{"formula": "beryllium telluride (BeTe)", "sg": "No. 136", "case": "+1% uniaxial strain along [110]", "xc": "AM05", "average electronic part of the relative permittivity": 7.027, "static refractive index n(0) averaged over directions": 2.651, "measured": "unstrained BeTe (F-43m): refractive index = 2.65 (at 589 nm); unstrained BeTe (zinc blende, F-43m): electronic permittivity = 7 (298 K, infrared reflection)"}
{"formula": "Cu3In3SeS5", "sg": "P31m", "xc": "DFT-PBEsol", "ΔEf [eV per atom]": -0.4}
{"formula": "BiSc2AlN4", "sg": "No. 47", "xc": "DFT-r2SCAN", "remark": "without LO-TO splitting", "highest optical phonon frequency at Γ [cm-1]": 615}
{"formula": "ordered Zn0.75Cd0.25", "sg": "No. 166", "xc": "GAM", "remark": "doubtful: it relaxed to a cell whose proportions differ from the given one's by over 8%", "electronic density of states near the Fermi level (within about 0.2 eV) [states/eV per atom]": 0.329, "avg. Fermi velocity vF [10⁵ m/s]": 12.01}
{"formula": "LiCaCoH6", "sg": "No. 216", "case": "+1% biaxial strain in the (110) plane", "xc": "DFT-HSE06", "computed bandgap [eV]": 4.5}
{"formula": "Ti6Ga2C", "sg": "No. 123", "xc": "PET-MAD-S 1.6 (machine-learned potential)", "remark": "without LO-TO splitting", "highest optical phonon frequency at Γ [cm-1]": 716}
{"formula": "HfAlSe", "sg": "No. 129", "xc": "DFT-r2SCAN", "remark": "without LO-TO splitting", "highest optical phonon frequency at Γ [cm-1]": 400}
{"formula": "H5NBr2", "sg": "No. 44", "case": "at 6 GPa", "xc": "r2SCAN+D3(BJ)", "volume per atom [Å³ per atom]": 12}
{"formula": "TiCuZnIn", "sg": "F-43m", "xc": "DFT-r2SCAN", "lowest optical phonon frequency at Γ (imaginary shown as negative) [cm-1]": 129.5}
{"formula": "Sc2S2Te", "sg": "No. 71", "case": "+3% biaxial strain in the (100) plane", "xc": "PBEsol0", "computed bandgap [eV]": 2.1}
{"formula": "Ti5TaAu2", "sg": "No. 115", "xc": "DFT-r2SCAN", "resistivity ρ at 300 K [μΩ·cm]": 33}
{"formula": "MgPt2In", "sg": "No. 123", "xc": "DFT-r2SCAN", "remark": "doubtful", "avg. Fermi velocity vF [10⁵ m/s]": 9.505}
{"formula": "RbPtO6I", "sg": "No. 149", "xc": "DFT-PBEsol", "G_Hill [GPa]": 25.26, "E_Hill [GPa]": 65.91, "elastic stiffness c11 [GPa]": 160.8, "elastic stiffness c12 [GPa]": 82.43, "elastic stiffness c13 [GPa]": 20.00}
{"formula": "Y2Pt3Cu", "sg": "R-3m", "xc": "DFT-PBEsol", "remark": "without LO-TO splitting", "highest optical phonon frequency at Γ [cm-1]": 263}
{"formula": "GaAl3BAs5", "sg": "No. 160", "case": "+1.5% biaxial strain in the (0001) plane, other dimensions held", "xc": "DFT-r2SCAN", "energy difference ΔE with respect to the unstrained lattice [meV/atom]": 5.517, "mean in-plane stress (negative in compression) [GPa]": 2.701}
{"formula": "ZrAgGa", "sg": "No. 216", "xc": "PET-OMat-S (machine-learned potential)", "polycrystalline longitudinal sound velocity [km s⁻¹]": 4.525, "aggregate shear-wave velocity VS [km s⁻¹]": 2.236, "Debye temperature (elastic) [K]": 271.9}
{"formula": "delta-Sb2Te", "case": "+1.6% uniaxial strain along [1-100]", "xc": "TM", "electronic density of states near the Fermi level (within about 0.2 eV) [states/eV per atom]": 0.071}
{"formula": "LuAlB2O6", "sg": "R-3", "xc": "HSEsol", "computed lowest direct band-gap energy E_dir [eV]": 7.755}
{"formula": "gamma-TiCu", "sg": "P4/nmm", "case": "+3% biaxial strain in the (110) plane", "xc": "DFT-r2SCAN", "remark": "without LO-TO splitting", "highest optical phonon frequency at Γ [cm-1]": 294}
{"formula": "CuNiO2", "sg": "No. 12", "case": "-0.5% biaxial strain in the (001) plane", "xc": "N12", "electronic density of states near the Fermi level (within about 0.2 eV) [states/eV per atom]": 0.326, "avg. Fermi velocity vF [10⁵ m/s]": 2.444, "near-EF spin polarization [%]": 89.75, "highest spin magnetic moment among all atomic sites [Bohr magnetons]": 1.038, "energy difference ΔE with respect to the unstrained lattice [meV/atom]": -0.297, "mean in-plane stress (negative in compression) [GPa]": -1.332}
{"formula": "CoNiCu10", "sg": "No. 12", "xc": "DFT (LDA)", "ΔEf [eV per atom]": 0.1}
{"formula": "Sr3NbSn2O9", "sg": "P-3m1", "xc": "DFT-r2SCAN", "volume per atom [Å³ per atom]": 13}
{"formula": "CaAgI5Br", "sg": "No. 1", "xc": "DFT-PBEsol", "lowest optical phonon frequency at Γ (imaginary shown as negative) [cm-1]": 22.41}
{"formula": "TaAgZnIn", "sg": "No. 99", "xc": "DFT-HSE06", "volume per atom [Å³ per atom]": 18}
{"formula": "ordered LiTlS0.5Te0.5Se", "sg": "No. 1", "xc": "DFT-PBEsol", "remark": "doubtful", "static k value": 14}
{"formula": "GaAlBP3", "sg": "No. 156", "case": "at 8 GPa", "xc": "PET-MAD-S 1.6 (machine-learned potential)", "volume per atom [Å³ per atom]": 16}
{"formula": "ordered PbSe0.5S0.25Te0.25", "sg": "No. 8", "case": "+1% uniaxial strain along [001]", "xc": "DFT-HSE06", "volume per atom [Å³ per atom]": 30}
{"formula": "La2AuCuGe2", "sg": "No. 187", "xc": "DFT-HSE06", "elastic stiffness c33 [GPa]": 109.1, "elastic stiffness c44 [GPa]": 46.98, "Poisson's ratio νH in the Hill approximation": 0.250, "polycrystalline longitudinal sound velocity [km s⁻¹]": 4.278, "aggregate shear-wave velocity VS [km s⁻¹]": 2.470, "Debye temperature (elastic) [K]": 286.6}
{"formula": "V3Zn6Al2Ga", "sg": "No. 12", "case": "at 6 GPa", "xc": "DFT-r2SCAN", "unit-cell edge length a [Å]": 9.263, "unit-cell parameter b [Å]": 5.253, "lattice parameter c [Å]": 6.495, "theoretical density [g/cm^3]": 7.031, "mean nearest-neighbour (NN) spacing [Å]": 2.620, "minimum first-shell distance around Ga [Å]": 2.615}
{"formula": "SnZnS2", "sg": "C2", "xc": "TM", "computed bandgap [eV]": 0.5}
{"formula": "ZrSi2C3", "sg": "No. 44", "case": "+3% uniaxial strain along [010]", "xc": "DFT-PBEsol", "energy difference ΔE with respect to the unstrained lattice [meV/atom]": 5.939, "uniaxial tensile stress (negative in compression) [GPa]": 5.220}
{"formula": "Sc2GeS4", "sg": "R-3m", "case": "on the lattice of Sc2GeSe4", "xc": "HISS+SOC", "computed bandgap [eV]": 0.0}